Simulation summary

TaCu$_{3}$ (space group Pmmn, no. 59) | PBEsol | energy of formation 0.10 eV per atom
Ca2IrO4 (space group I4/mmm) | LDA | lowest optical phonon at the zone centre (negative if imaginary) -101.8 cm⁻¹
Fe4CoNi2 (space group Fmm2), +3% biaxial strain in the (001) plane | PBEsol | volume 11.3 Å³ per atom
BaGe$_{6}$ (space group Cmcm, no. 63) | PET-OMAD-S (machine-learned potential) | energy of formation -0.20 eV per atom